Simulation summary

With r2SCAN+rVV10, we obtain for a (110)-oriented surface of GaCuTeSe (Cc, #9) (outermost layer Cu, subsurface Te and, on the other side, outermost layer Te, subsurface Ga) a mean specific surface energy of 0.58 J m⁻² and a mean direction-averaged surface stress (tensile positive) of 0.5 N/m.
With DFT-r2SCAN, we obtain for a (101)-oriented surface of Sn₂AlGaSr₃ (Imm2, #44) (outermost layer Ga, subsurface Al and, on the other side, outermost layer Sr, subsurface Sn, Sr, Sn, Sr and Al) a mean specific surface energy of 0.84 J m⁻² and a mean direction-averaged surface stress (tensile positive) of 0.7 N/m.
Calculations on a (10-1)-oriented surface of V₄CaO₈ (Cm, #8) (outermost layer a half-occupied layer of Ca, subsurface O) with DFT-r2SCAN yield a mean specific surface energy of 0.72 J m⁻² and a mean direction-averaged surface stress (tensile positive) of 1.4 N/m.
With DFT-r2SCAN, we obtain for the (101) surface of TmCr4Al8 (I4/mmm) (ending in half a plane of Al over Al and Cr2Al2 and, on the other side, ending in half a plane of Al over TmCr2Al2) a mean specific surface energy of 1.65 J m⁻² and a mean direction-averaged surface stress (tensile positive) of 0.2 N/m.
Calculations on a (0001)-oriented surface of AgTmSi (P-62m, #189) (outermost layer Tm₃Si, subsurface Ag₃Si₂ and, on the other side, outermost layer Ag₃Si₂, subsurface Tm₃Si) with DFT-r2SCAN yield a mean specific surface energy of 1.81 J m⁻² and a mean direction-averaged surface stress (tensile positive) of 1.3 N/m.
Calculations on the (10-12) surface of LaAuSn (P63mc) (ending in Au over Sn and 2 La and, on the other side, ending in Sn over Au and 2 La) with DFT-r2SCAN yield a mean specific surface energy of 0.89 J m⁻² and a mean direction-averaged surface stress (tensile positive) of 0.8 N/m.
Calculations on the (0001) surface of Hf2Fe12P7 (P-6) (ending in HfFe6P4 over HfFe6P3 and, on the other side, ending in HfFe6P3 over HfFe6P4) with DFT-r2SCAN yield a mean specific surface energy of 2.33 J m⁻² and a mean direction-averaged surface stress (tensile positive) of -0.5 N/m.
With DFT-r2SCAN, we obtain for the (110) surface of Rh5Ge3 (Pbam) (ending in Ge over Rh and, on the other side, ending in 2 Rh over 2 Ge) a mean specific surface energy of 1.68 J m⁻² and a mean direction-averaged surface stress (tensile positive) of 3.5 N/m.
Calculations on a (001)-oriented surface of Al₄PdY₅ (P4/mmm, #123) (outermost layer Y, subsurface Al, Y, Al, Y and Pd and, on the other side, outermost layer Al, subsurface Y, Al, Y and Pd) with DFT-r2SCAN yield a mean specific surface energy of 1.45 J m⁻² and a mean direction-averaged surface stress (tensile positive) of 1.2 N/m.
With r2SCAN+rVV10, we obtain for the (001) surface of Cu2ZnSnTeSe3 (Cm) (ending in half a plane of Cu over TeSe and, on the other side, ending in half a plane of Cu over 2 Se) a mean specific surface energy of 0.46 J m⁻² and a mean direction-averaged surface stress (tensile positive) of 0.1 N/m.
Calculations on a (100)-oriented surface of Au₃CuSc₂ (P4mm, #99) (outermost layer ScCuAu, subsurface ScAu₂ and, on the other side, outermost layer ScAu₂, subsurface ScCuAu) with DFT-r2SCAN yield a mean specific surface energy of 1.74 J m⁻² and a mean direction-averaged surface stress (tensile positive) of 0.7 N/m.
Calculations on a (10-10)-oriented surface of Al₃DyCl₁₂ (P3₁12, #151) (outermost layer 2 Cl, subsurface 2 Al, 4 Cl, 2 Cl, Dy (out of DyCl₂) and 4 Cl and, on the other side, outermost layer 2 Cl, subsurface 2 Cl (out of DyCl₂), 2 Al, 2 Cl, 2 Cl, 2 Cl and Dy₂Cl₆) with r2SCAN+rVV10 yield a mean specific surface energy of 0.11 J m⁻², an energy of occupied surface states above the valence band maximum of 0.57 eV and a mean direction-averaged surface stress (tensile positive) of 0.0 N/m.
With DFT-r2SCAN, we obtain for a (20-1)-oriented surface of CuNi₃ (C2/m, #12) (outermost layer Cu, subsurface Ni and, on the other side, outermost layer Ni, subsurface Ni and Ni) a mean specific surface energy of 2.23 J m⁻² and a mean direction-averaged surface stress (tensile positive) of 2.3 N/m.
With DFT-r2SCAN, we obtain for the (011) surface of Ca2Pt2Ag (Immm) (ending in Ag over Pt and, on the other side, ending in Pt over Ca) a mean specific surface energy of 1.08 J m⁻² and a mean direction-averaged surface stress (tensile positive) of 0.8 N/m.
Calculations on a (101)-oriented surface of AlMnCr (I4mm, #107) (outermost layer Cr, subsurface Al and, on the other side, outermost layer Mn, subsurface Al) with DFT-r2SCAN yield a mean specific surface energy of 1.86 J m⁻² and a mean direction-averaged surface stress (tensile positive) of 1.1 N/m.
With DFT-r2SCAN, we obtain for a (110)-oriented surface of Ga₁₂Mn (Im-3m, #229) (outermost layer Ga, subsurface Ga and, on the other side, outermost layer 4 Ga, subsurface MnGa₂) a mean specific surface energy of 0.76 J m⁻² and a mean direction-averaged surface stress (tensile positive) of 1.1 N/m.
Calculations on a (100)-oriented surface of NbHf₂Si₂ (P4/mbm, #127) (outermost layer Nb, subsurface Si and, on the other side, outermost layer Si, subsurface Hf) with DFT-r2SCAN yield a mean specific surface energy of 2.58 J m⁻² and a mean direction-averaged surface stress (tensile positive) of 1.8 N/m.
Calculations on the (10-11) surface of Zr2CO (R-3m) (ending in O over Zr and, on the other side, ending in Zr over C) with DFT-r2SCAN yield a mean specific surface energy of 2.13 J m⁻² and a mean direction-averaged surface stress (tensile positive) of 0.2 N/m.
With DFT-r2SCAN, we obtain for a (011)-oriented surface of Mn₅Cr₃Ti₄ (Amm2, #38) (outermost layer Ti₂Mn, subsurface 2 Mn and, on the other side, outermost layer Ti₂Mn, subsurface CrMn) a mean specific surface energy of 2.16 J m⁻² and a mean direction-averaged surface stress (tensile positive) of -1.2 N/m.
Calculations on a (111)-oriented surface of cubic VBaO₃ (outermost layer V, subsurface BaO₃ and, on the other side, outermost layer BaO₃, subsurface V) with DFT-r2SCAN yield a mean specific surface energy of 1.20 J m⁻² and a mean direction-averaged surface stress (tensile positive) of -2.7 N/m.
Calculations on a (011)-oriented surface of Zn₅Rh (Immm, #71) (outermost layer a half-occupied layer of Zn, subsurface Zn and Zn and, on the other side, outermost layer a half-occupied layer of Zn, subsurface Zn and Rh) with DFT-r2SCAN yield a mean specific surface energy of 1.16 J m⁻² and a mean direction-averaged surface stress (tensile positive) of 1.9 N/m.
With DFT-r2SCAN, we obtain for the (001) surface of Pr3Tl5 (Cmcm) (ending in Tl over 2 Pr and, on the other side, ending in PrTl3 over Tl) a mean specific surface energy of 0.86 J m⁻² and a mean direction-averaged surface stress (tensile positive) of 1.2 N/m.
With DFT-r2SCAN, we obtain for a (0001)-oriented surface of In₂Pd₄LaSr (P-6m2, #187) (outermost layer Pd, subsurface In and, on the other side, outermost layer Sr, subsurface Pd) a mean specific surface energy of 0.79 J m⁻² and a mean direction-averaged surface stress (tensile positive) of 0.2 N/m.
With DFT-r2SCAN, we obtain for a (001)-oriented surface of Magnéli phase V₇O₁₃ (outermost layer a half-occupied layer of O, subsurface O and 2 V and, on the other side, outermost layer a half-occupied layer of O, subsurface O and V₂O) a mean specific surface energy of 1.27 J m⁻² and a mean direction-averaged surface stress (tensile positive) of -0.3 N/m.